C34H16 [P21/c], -2.25% biaxial strain in the (001) plane; r2SCAN+D3(BJ); electron effective mass: 1.14 m_0
rubidium calcium magnesium arsenide (Rb2CaMgAs2) [P-4m2, No. 115]; mBJ; electron effective mass: 0.25 m_0